When the band of the N-H stretch of weakly hydrogen-bonded NH bonded to two Si (9 modes per cell) on β-Si3N4(0001) with NH2 and NH coverages of 6.0 and 6.0 nm⁻² (1.5 nm² cell) is calculated with r²SCAN+rVV10 (remark: such values missed their lab check in r2SCAN+rVV10; rough for a hydrogen-bonded group), the 0→1 transition wavenumber (Morse oscillator estimate) is 3221 cm^-1.
We ran r²SCAN+rVV10 on the band of the O-H stretch of weakly hydrogen-bonded OH bonded to Si (the lower in wavenumber of 2 such; one mode per cell) at the reacting site after the step O-H* + HfBr4 → O-HfBr3* + HBr on low-cristobalite SiO2(101) (single-silanol coverage: 4.9 nm⁻²) (1.6 nm² cell) (remark: such values missed their lab check in r2SCAN+rVV10; the product may have lower forms; rough for a hydrogen-bonded group) and found that its 0→1 transition wavenumber (Morse oscillator estimate) is 3408 cm^-1.